{"formula": "Fe5 K7 S10", "sg": "No. 15", "xc": "r2SCAN+rVV10", "net magnetic moment [μB/atom]": 0.00}
{"formula": "Cu2Te3", "sg": "R-3m", "xc": "r2SCAN+rVV10", "nearest neighbours (Cu–Te) [Å]": 2.62}
{"formula": "Al1 Cu4 Pd5", "sg": "No. 123", "xc": "r2SCAN", "states at the Fermi level [per eV per atom]": 0.25}
{"formula": "Ag2AuGe", "sg": "C2/c", "xc": "r2SCAN", "unscreened plasma energy of free electrons [eV]": 6.85, "least unscreened plasma energy over polarisations [eV]": 5.69, "lowest plasmon [eV]": 10.85, "plasmonic quality −ε1/ε2 at 633 nm": 1.0, "sunlight absorbed by an opaque piece [%]": 25, "daylight through a 10 nm film [%]": 27}
{"formula": "Ag1 Au6 In1", "sg": "No. 38", "xc": "r2SCAN", "absorption of a small sphere in water (400 to 700 nm) [μm²/μm³]": 27, "absorption of a small sphere in water (700 to 1350 nm) [μm²/μm³]": 1.6}
{"formula": "O4 Po1 Se1", "sg": "No. 46", "xc": "r2SCAN", "formation energy [eV/atom]": -0.96}
{"formula": "Ag1 F6 Ni3 O2", "sg": "No. 164", "xc": "r2SCAN+U", "mean Bader charge (Ag) [e]": 1.13, "mean Bader charge (Ni) [e]": 1.56, "mean Bader charge (O) [e]": -0.86, "mean Bader charge (F) [e]": -0.68}
{"formula": "Au3 Cu12 Ga1", "sg": "No. 123", "xc": "r2SCAN", "mean Bader charge (Cu) [e]": 0.13, "mean Bader charge (Au) [e]": -0.59, "mean Bader charge (Ga) [e]": 0.26}
{"formula": "Ni4 Pt1", "sg": "No. 87", "xc": "r2SCAN", "unscreened plasma energy of free electrons [eV]": 6.21, "least unscreened plasma energy over polarisations [eV]": 6.08, "plasmonic quality −ε1/ε2 at 633 nm": 0.65, "sunlight absorbed by an opaque piece [%]": 27, "daylight through a 10 nm film [%]": 18, "width of hyperbolic range [eV]": 0.00}
{"formula": "ordered Ba₀.₅Ca₀.₅AgAs", "sg": "No. 164", "xc": "r2SCAN+rVV10", "shear modulus [GPa]": 35.3, "Young's modulus [GPa]": 88.1, "Poisson ratio": 0.25, "density [g/cm³]": 6.16, "hydrostatic bulk modulus [GPa]": 54.8, "universal anisotropy index": 0.73}
{"formula": "TiTaPd2", "sg": "P4/mmm", "xc": "r2SCAN", "electrons per atom (filled shells, Ti 3d)": 2.8, "band centre from the Fermi level (filled shells, Ti 3d) [eV]": -1.77, "electrons per atom (filled shells, Ta 5d)": 4.0, "band centre from the Fermi level (filled shells, Ta 5d) [eV]": -2.39, "electrons per atom (filled shells, Pd 4d)": 9.2, "band centre from the Fermi level (filled shells, Pd 4d) [eV]": -3.88}
{"formula": "Ga1 Pt2 Sc2", "sg": "No. 15", "xc": "r2SCAN", "nearest neighbours (Pt–Ga) [Å]": 2.56, "nearest neighbours (Sc–Pt) [Å]": 2.78}
{"formula": "Br6 Cs1 Pb1 V1", "sg": "No. 5", "xc": "r2SCAN+U+rVV10", "Curie Weiss temperature [K]": 7.4}
{"formula": "ordered La₃IrTe₀.₅Se₁.₅", "sg": "No. 12", "xc": "r2SCAN+rVV10", "elastic constant (C44) [GPa]": 43.6, "elastic constant (C55) [GPa]": 33.1, "elastic constant (C66) [GPa]": 23.9, "elastic constant (C15) [GPa]": 10.4, "elastic constant (C25) [GPa]": -5.4, "elastic constant (C35) [GPa]": -0.2}
{"formula": "Ca3 In2 Zn4", "sg": "No. 12", "xc": "r2SCAN", "field gradient Vzz (In) [×10²¹ V/m²]": 16.0, "field gradient's asymmetry (In)": 0.17, "quadrupole coupling size (In) [MHz]": 298, "highest NQR line (In) [MHz]": 49.5}
{"formula": "Cs2 F12 K1 V3", "sg": "No. 2", "xc": "r2SCAN+U", "shear modulus [GPa]": 18.4, "Young's modulus [GPa]": 46.5, "Poisson ratio": 0.26, "density [g/cm³]": 3.76, "hydrostatic bulk modulus [GPa]": 29.7, "universal anisotropy index": 1.7}
{"formula": "Ca1 Co1 F6 Sr1", "sg": "No. 163", "xc": "r2SCAN+U", "net magnetic moment [μB/atom]": 0.33}
{"formula": "N1 Ni2 V4", "sg": "No. 227", "xc": "r2SCAN", "net magnetic moment [μB/atom]": 0.00}
{"formula": "Cd4Al6PoO12", "sg": "I-43m", "xc": "r2SCAN", "mean Bader charge (Cd) [e]": 1.14, "mean Bader charge (Al) [e]": 2.57, "mean Bader charge (Po) [e]": -0.51, "mean Bader charge (O) [e]": -1.62}
{"formula": "Sb1 Se3 Te1", "sg": "No. 11", "xc": "r2SCAN+rVV10", "permittivity at 633 nm (ε1)": 0.44, "permittivity at 633 nm (ε2)": 9.8}
{"formula": "filled skutterudite CePt₄Ge₁₂", "xc": "r2SCAN", "density [g/cm³]": 9.21}
{"formula": "Co1 Se3 U1", "sg": "No. 62", "xc": "r2SCAN", "electrons per atom (filled shells, Co 3d)": 7.7, "band centre from the Fermi level (filled shells, Co 3d) [eV]": -1.61, "electrons per atom (filled shells, U 6d)": 2.4, "electrons per atom (filled shells, U 5f)": 2.9, "band centre from the Fermi level (filled shells, U 5f) [eV]": -0.98, "electrons per atom (filled shells, Se 4p)": 4.4}
{"formula": "Mg2 Zn1 Zr1", "sg": "No. 47", "xc": "r2SCAN", "reflectance (450 nm) [%]": 44, "reflectance (550 nm) [%]": 45, "reflectance (633 nm) [%]": 54, "reflectance (650 nm) [%]": 56}
{"formula": "F1 Np3 O7", "sg": "No. 65", "xc": "r2SCAN+U", "largest spin moment within a sphere [μB]": 1.85}